DFT results

| Compound | Symmetry | Case | Method | Remark | Formation energy [eV per atom] |
|---|---|---|---|---|---|
| Al₈Cu₂RhTi | P422 | - | RPBE | doubtful: it includes the strain energy of another functional's geometry | -0.18 |
| Ga₇CCl₁₂ | R-3 | - | PBE | - | -0.64 |
| InY₂ScO₆ | R3 | - | PBE | - | -3.05 |
| AlGaIn₂S₅O | Cm | - | SevenNet-l3i5 (machine-learned potential) | - | -0.81 |
| Ni₃PtGeSi₃ | Pm | - | PET-OMat-S (machine-learned potential) | - | -0.47 |
| FeTlO₃ | R-3c | - | LDA | doubtful: it includes the strain energy of another functional's geometry | -1.16 |
| ordered VSn₀.₅Ge₀.₅ | Pmmm | - | PBEsol | - | 0.07 |
| NiPt₃Ge₂Si₂ | Pm | - | PET-OMat-S (machine-learned potential) | - | -0.51 |
| TaCrN₂ | P4/mmm | FM | TPSS | doubtful: it includes the strain energy of another functional's geometry | -0.76 |
| AlW₃C₂ | P6₃/mmc | - | PET-OMat-S (machine-learned potential) | - | 0.07 |
| PtTiSi | Pnma | - | PBEsol | - | -1.08 |
| SnTaS₃Se | P3m1 | - | PBE+rVV10L | doubtful: it includes the strain energy of another functional's geometry | -0.57 |